Calculations on Bi2SbS4Cl (C2/m) with r2SCAN+rVV10 yield an enthalpy of formation of -0.53 eV/atom.

With r2SCAN, we obtain for Ti4MoBi2 (#140) an enthalpy of formation of -0.15 eV/atom.

With r2SCAN, we obtain for MgTiZn2 (#123) an enthalpy of formation of -0.16 eV/atom.

Calculations on Sc5TiIn2 (#38) with r2SCAN yield an enthalpy of formation of -0.35 eV/atom.

Calculations on AgAuSn2Te4 (P2/m) with r2SCAN+rVV10 yield an enthalpy of formation of -0.17 eV/atom.

Calculations on PdCu5Au6 (Cmmm) with r2SCAN yield an enthalpy of formation of -0.07 eV/atom.

Calculations on K4TlI5 (#139) with r2SCAN+rVV10 yield an enthalpy of formation of -1.50 eV/atom.

Calculations on BaLa4Mg5 (#123) with r2SCAN yield an enthalpy of formation of -0.10 eV/atom.

Calculations on MgHTe (#12) with r2SCAN+rVV10 yield an enthalpy of formation of -0.63 eV/atom.

Calculations on NbRh5Ga4 (#123) with r2SCAN yield an enthalpy of formation of -0.70 eV/atom.

With r2SCAN+U, we obtain for ZnMn4O8 (R-3m) an enthalpy of formation of -1.81 eV/atom.

With r2SCAN, we obtain for ScZr2N3 (P-3m1) an enthalpy of formation of -2.04 eV/atom.

Calculations on Mn2RuRh9 (#123) with r2SCAN yield an enthalpy of formation of -0.14 eV/atom.

Calculations on ZrRh6In5 (#65) with r2SCAN yield an enthalpy of formation of -0.64 eV/atom.

With r2SCAN, we obtain for KHg2InF8 (P-1) an enthalpy of formation of -2.23 eV/atom.

With r2SCAN+rVV10, we obtain for Na2PrErTe4 (P2/m) an enthalpy of formation of -1.56 eV/atom.